compound & space group & case & functional & remark & result \\
\hline
CaCo2O6 & P-31m & +2.25% uniaxial strain along [11-20] & TM & - & density of states N(E) averaged over approximately EF ± 0.2 eV 0.517 states/eV per atom; spin polarization around the Fermi energy -99.97 %; maximum site-projected spin moment 1.047 Bohr magnetons \\
Cu2As & Fm-3m & on the lattice of Rh2As & PBEsol & - & density of states N(E) averaged over approximately EF ± 0.2 eV 0.392 states/eV per atom; average Fermi velocity 7.978 10⁵ m/s \\
Cu4S3O & I-42m & at 2.5 GPa & PBEsol & - & density of states N(E) averaged over approximately EF ± 0.2 eV 0.409 states/eV per atom \\
ZrLiSe2 & P-3m1 & +0.75% uniaxial strain along [0001] & TM & - & density of states N(E) averaged over approximately EF ± 0.2 eV 0.394 states/eV per atom; average Fermi velocity 5.297 10⁵ m/s; energy difference ΔE with respect to the unstrained lattice 0.253 meV per atom; tension-positive uniaxial stress 0.662 GPa \\
PdNiCa2 & Fm-3m & - & r²SCAN & - & density of states N(E) averaged over approximately EF ± 0.2 eV 0.398 states/eV per atom; average Fermi velocity 4.429 10⁵ m/s \\
PdSrSb & P-6m2 & +1% uniaxial strain along [1-100] & r2SCAN-L & - & density of states N(E) averaged over approximately EF ± 0.2 eV 0.537 states/eV per atom; average Fermi velocity 5.678 10⁵ m/s; energy difference ΔE with respect to the unstrained lattice 0.764 meV per atom; tension-positive uniaxial stress 0.825 GPa \\
Zn3LaAg2 & P6/mmm & - & AM05 & - & density of states N(E) averaged over approximately EF ± 0.2 eV 0.518 states/eV per atom \\
VHfCa2N4 & P2/m & - & HSE06 & doubtful: a missing or small moment may come from starting with too little spin, or none & density of states N(E) averaged over approximately EF ± 0.2 eV 0.205 states/eV per atom \\
Co2FeLa & R-3m & - & WC & - & density of states N(E) averaged over approximately EF ± 0.2 eV 1.200 states/eV per atom; average Fermi velocity 2.248 10⁵ m/s; spin polarization around the Fermi energy -24.38 %; maximum site-projected spin moment 2.070 Bohr magnetons \\
AgZn & P4/nmm & - & vdW-DF3-opt1 & - & density of states N(E) averaged over approximately EF ± 0.2 eV 0.254 states/eV per atom \\
PbGe7 & P3m1 & - & MS-B86bl & - & density of states N(E) averaged over approximately EF ± 0.2 eV 0.136 states/eV per atom \\
Ba2CaRuSe6 & I4/m & - & r²SCAN & - & density of states N(E) averaged over approximately EF ± 0.2 eV 0.326 states/eV per atom; VRH shear modulus G 21.94 GPa; Hill Young's modulus EH 57.92 GPa; c11 108.4 GPa; c12 47.64 GPa; c13 22.11 GPa \\
GaNbZrC & P6_3mc & - & HSE06 & - & density of states N(E) averaged over approximately EF ± 0.2 eV 0.237 states/eV per atom \\
V2NbC & Cmcm & - & vdW-DF3-opt1 & - & density of states N(E) averaged over approximately EF ± 0.2 eV 0.520 states/eV per atom \\
Si3C & P-3m1 & +3% uniaxial strain along [11-20], other dimensions held & r²SCAN & - & density of states N(E) averaged over approximately EF ± 0.2 eV 0.136 states/eV per atom; energy difference ΔE with respect to the unstrained lattice 7.851 meV per atom; tension-positive uniaxial stress 5.642 GPa \\
GaIn3Y4Se2 & Pm & - & LDA & - & density of states N(E) averaged over approximately EF ± 0.2 eV 0.240 states/eV per atom \\
TaReS3Te & P3m1 & - & GW (G0W0@PBE) & - & density of states N(E) averaged over approximately EF ± 0.2 eV 0.781 states/eV per atom \\
PdPb2 & I4/mcm & on the lattice of PdIn2 & HSE06 & - & density of states N(E) averaged over approximately EF ± 0.2 eV 0.370 states/eV per atom \\
1T-niobium diselenide & - & +1.5% uniaxial strain along [1-100], other dimensions held & LDA & - & density of states N(E) averaged over approximately EF ± 0.2 eV 0.545 states/eV per atom; average Fermi velocity 5.105 10⁵ m/s; energy difference ΔE with respect to the unstrained lattice 1.944 meV per atom; tension-positive uniaxial stress 2.191 GPa \\
CuCo2Nb3 & P-3m1 & +2% uniaxial strain along [11-20], other dimensions held & r²SCAN & - & density of states N(E) averaged over approximately EF ± 0.2 eV 0.837 states/eV per atom; energy difference ΔE with respect to the unstrained lattice 5.180 meV per atom; tension-positive uniaxial stress 5.600 GPa \\
Ag7Ni & Fm-3m & - & LDA & - & density of states N(E) averaged over approximately EF ± 0.2 eV 0.291 states/eV per atom \\
TiSc2N3 & Immm & - & AM05 & - & density of states N(E) averaged over approximately EF ± 0.2 eV 0.240 states/eV per atom \\
Sc2Zn & Cmcm & - & r²SCAN & - & density of states N(E) averaged over approximately EF ± 0.2 eV 0.967 states/eV per atom \\
MnV3P2 & I4mm & - & MS-B86bl & - & density of states N(E) averaged over approximately EF ± 0.2 eV 0.657 states/eV per atom; spin polarization around the Fermi energy -11.18 %; maximum site-projected spin moment 3.120 Bohr magnetons \\
MoPt2-type Pt2W & - & at 12 GPa & rev-vdW-DF2 & - & density of states N(E) averaged over approximately EF ± 0.2 eV 0.536 states/eV per atom; average Fermi velocity 5.871 10⁵ m/s \\
Al4Pd5Ag & P4/mmm & - & HSE06 & - & density of states N(E) averaged over approximately EF ± 0.2 eV 0.240 states/eV per atom \\
SnZnMn & P4/nmm & - & r²SCAN & not the ground state & density of states N(E) averaged over approximately EF ± 0.2 eV 0.479 states/eV per atom; spin polarization around the Fermi energy -36.69 %; maximum site-projected spin moment 3.723 Bohr magnetons \\
AuBaO2 & P6_3/mmc & +2.25% shear strain between [0001] and [11-20] & MVS & - & density of states N(E) averaged over approximately EF ± 0.2 eV 1.573 states/eV per atom \\
NiZnRuTa & Pmmm & - & WC & - & density of states N(E) averaged over approximately EF ± 0.2 eV 0.679 states/eV per atom; average Fermi velocity 3.050 10⁵ m/s \\
Au2Hf & I4/mmm & on the lattice of TiAu2 & PBEsol & - & density of states N(E) averaged over approximately EF ± 0.2 eV 0.411 states/eV per atom; average Fermi velocity 2.997 10⁵ m/s \\
Al6TaTi & C2/m & - & SCAN & - & density of states N(E) averaged over approximately EF ± 0.2 eV 0.307 states/eV per atom \\
W2NbSi6 & C222 & - & r2SCAN+rVV10 & - & density of states N(E) averaged over approximately EF ± 0.2 eV 0.228 states/eV per atom \\